First-principles data

| formula | space group | functional | calculated band gap [eV] |
|---|---|---|---|
| LaNb6S8 | No. 148 | GGA-PBE | 0.00 |